First-principles data

Cs2TlVF6 (Fm-3m, #225)
functional: hybrid DFT (HSE06)
theoretical electronic band gap: 3.67 eV